Task: estimate the r2SCAN+SOC result for Cd2HgZnTe4 (Pm) (remark: doubtful: it includes the strain energy of another functional's geometry).
Answer: excess enthalpy over a mechanical mixture of Pm Cd$_{3}$ZnTe$_{4}$ and Pm Hg$_{3}$ZnTe$_{4}$ 1.968 meV per atom